Crystal, Case, Method, Remark, "Energy barrier for the entire pathway, neglecting zero-point vibrational energy [eV]"
inward diffusion of B at the Si-terminated MnP-type RhSi(011) surface, "a, b, c labelled so that b < a < c, 1.3 B atoms per square nanometre, from the lowest-energy site no deeper than 2.15 Å to the lowest-energy site between 2.15 and 4.3 Å deep", RPBE on rescaled rev-vdW-DF2 geometries, "not checked against measurements; metastable, as a structure with a displaced host atom lies lower", 1.30